Simulation summary

Compound  Symmetry  Theory  Magnetic ions' share of the states at the poorer edge of the gap by DMFT, taken as 0 if there is no gap or a wide band sets it [%]
La4Ni3Zn intermetallic  Pmm2, #25  r2SCAN+DMFT at 600 K with a fixed double counting  0.00